Computed values

| Formula | System | Method | Remark | Result |
|---|---|---|---|---|
| amorphous SiO₂ surface with 4.1 F atoms per nm² | reaction MoCl5 → MoCl4* + Cl*, 1.45 nm² periodic slab, gas held at 10 Pa | transition-state theory on r2SCAN+rVV10 | this method missed its lab check on sticking probabilities; one patch of a glass that a learned potential made; the slab has a lower form; with estimated vibrations | log10 of the net rate per site in s⁻¹, ignoring competing reactions (150 °C) -26.2; log10 of the net rate per site in s⁻¹, ignoring competing reactions (250 °C) -21.5; log10 of the net rate per site in s⁻¹, ignoring competing reactions (350 °C) -18.2; log10 of the net rate per site in s⁻¹, ignoring competing reactions (450 °C) -15.8 |
| a-Al₂O₃ with an OH site density of 7.2 sites/nm² | reaction O-[C10H23Si]* + MoCl5 → O-MoCl4* + [C10H23Si]Cl at a full inhibitor layer of (dimethylamino)dimethyl(octyl)silane (bound by SiMe2(nOct)(NMe2) + H* → SiC10H23* + C2H7N; 2.7 per nm²), less one molecule per cell,, 1.11 nm² periodic slab, gas held at 10 Pa | transition-state theory on r2SCAN+rVV10 | not checked against measurements; an unconfirmed saddle; energies may be too low, as the slab itself rearranged; one patch of a glass that a learned potential made; the separated products may be too high; the slab has a lower form; with estimated vibrations | log10 of the net rate per site in s⁻¹, ignoring competing reactions (250 °C) -3.9; log10 of the net rate per site in s⁻¹, ignoring competing reactions (400 °C) -3.3; log10 of the net rate per site in s⁻¹, ignoring competing reactions (550 °C) -3.0 |
| amorphous HfO2 with 6.7 OH per nm² | reaction O-H* + BuCN → O-(BuCN·H)* (BuCN = pentanenitrile), 1.19 nm² cell, gas at 10 Pa | transition-state theory on HSE06-D3(BJ)//r2SCAN+rVV10 | r2SCAN+rVV10 missed its lab check on sticking probabilities; one patch of a glass that a learned potential made; the product can fall back, so it assumes a further step that takes 1 s | log10 of the net rate per site in s⁻¹, ignoring competing reactions (150 °C) -5.1; log10 of the net rate per site in s⁻¹, ignoring competing reactions (250 °C) -4.6; log10 of the net rate per site in s⁻¹, ignoring competing reactions (350 °C) -5.9; log10 of the net rate per site in s⁻¹, ignoring competing reactions (450 °C) -7.3 |
| clean W(110) surface | reaction [C2H5S]* + Hf(NMe2)4 → NMe2* + [C2H5S]Hf(NMe2)3 (Hf(NMe2)4 = tetrakis(dimethylamido)hafnium) at a full inhibitor layer of diethyl sulfide (bound by Et2S → C2H5S* + C2H5*; 2.7 per nm²), 1.48 nm² periodic slab, gas held at 10 Pa | transition-state theory on rev-vdW-DF2//r2SCAN+rVV10 | not checked against measurements; from a constrained structure, not a true saddle; the constraint may raise the top; with estimated vibrations | log10 of the net rate per site in s⁻¹, ignoring competing reactions (150 °C) -25.4; log10 of the net rate per site in s⁻¹, ignoring competing reactions (250 °C) -21.8; log10 of the net rate per site in s⁻¹, ignoring competing reactions (350 °C) -19.4 |
| bare TiN(100) | reaction [CH3O]* + Ru(tmm)(CO)3 → [CH3O]Ru(tmm)(CO)2* + CO (Ru(tmm)(CO)3 = tricarbonyl(trimethylenemethane)ruthenium) at a full inhibitor layer of trimethoxy(propyl)silane (bound by Si(nPr)(OMe)3 → SiC5H13O2* + CH3O*; 1.7 per nm²), less one molecule per cell,, 1.78 nm² cell, gas at 10 Pa | transition-state theory on rev-vdW-DF2//r2SCAN+rVV10 | not checked against measurements; a spectator ligand has slipped on or left its metal; from a constrained structure, not a true saddle; with estimated vibrations | log10 of the net rate per site in s⁻¹, ignoring competing reactions (150 °C) -10.4; log10 of the net rate per site in s⁻¹, ignoring competing reactions (250 °C) -8.9; log10 of the net rate per site in s⁻¹, ignoring competing reactions (350 °C) -7.8 |
| clean Ru(0001) surface | reaction [C6H17N2Si]* + Ru(dmpd)2 → dmpd* + [C6H17N2Si]Ru(dmpd)* (Ru(dmpd)2 = bis(2,4-dimethylpentadienyl)ruthenium) at a full inhibitor layer of bis(dimethylamino)dimethylsilane (bound by SiMe2(NMe2)2 → SiC6H17N2* + ½ H2; 1.9 per nm²), 1.57 nm² periodic slab, gas held at 10 Pa | transition-state theory on rev-vdW-DF2//r2SCAN+rVV10 | not checked against measurements; from a constrained structure, not a true saddle; the final products' energy is unknown; with estimated vibrations | log10 of the net rate per site in s⁻¹, ignoring competing reactions (150 °C) -37.2; log10 of the net rate per site in s⁻¹, ignoring competing reactions (250 °C) -30.6; log10 of the net rate per site in s⁻¹, ignoring competing reactions (350 °C) -26.1 |
| β-phase Si₃N₄(0001) covered by 6.0 OH and 6.0 NH per nm² | reaction O-H* + SiMe3(NMe2) → O-SiMe3* + HNMe2 (SiMe3(NMe2) = (dimethylamino)trimethylsilane), 1.50 nm² periodic slab, gas held at 10 Pa | transition-state theory on optB88-vdW//r2SCAN+rVV10 | r2SCAN+rVV10 missed its lab check on sticking probabilities; a higher saddle may lie on the way; the saddle covers only part of the step; the slab has a lower form | log10 of the net rate per site in s⁻¹, ignoring competing reactions (150 °C) 0.8; log10 of the net rate per site in s⁻¹, ignoring competing reactions (250 °C) 0.1; log10 of the net rate per site in s⁻¹, ignoring competing reactions (350 °C) -0.4; log10 of the net rate per site in s⁻¹, ignoring competing reactions (450 °C) -0.7 |
| clean Cu(100) surface | reaction MoOCl4 → MoOCl3* + Cl*, 1.01 nm² periodic slab, gas held at 10 Pa | transition-state theory on r2SCAN+rVV10 | this method missed its lab check on sticking probabilities; a structure isn't fully relaxed; an upper limit; no saddle was found | log10 of the net rate per site in s⁻¹, ignoring competing reactions (150 °C) 4.2; log10 of the net rate per site in s⁻¹, ignoring competing reactions (250 °C) 4.2; log10 of the net rate per site in s⁻¹, ignoring competing reactions (350 °C) 4.1; log10 of the net rate per site in s⁻¹, ignoring competing reactions (450 °C) 4.1 |
| (2×1)-O/Mo(110) with 1/2 ML of O at 3-fold sites | reaction BuSH → SBu* + H* (by S-H scission, on the surface's metal atoms; BuSH = butanethiol), 1.12 nm² periodic slab, gas held at 10 Pa | transition-state theory on optB88-vdW//r2SCAN+rVV10 | r2SCAN+rVV10 missed its lab check on sticking probabilities; assumes that the H is carried off; with estimated vibrations | log10 of the net rate per site in s⁻¹, ignoring competing reactions (150 °C) 4.4; log10 of the net rate per site in s⁻¹, ignoring competing reactions (250 °C) 4.4; log10 of the net rate per site in s⁻¹, ignoring competing reactions (350 °C) 4.3; log10 of the net rate per site in s⁻¹, ignoring competing reactions (450 °C) 4.3 |